Simulation summary

Crystal & Symmetry & Case & Theory & Remark & Substitution energy E_sub [eV] \\
\hline
monoclinic Co3Ge3PdSi & Cm, No. 8 & palladium-site indium, substitution level 1/4 & HSE06 hybrid DFT & doubtful: it includes the strain energy of another functional's geometry & 2.2 \\